Simulation summary

HfZrNi4Al2 (P-6m2) by BLYP -> ΔH_f -0.68 eV atom⁻¹
hexagonal VTaCO (P6̄m2) by r²SCAN -> ΔH_f -0.94 eV atom⁻¹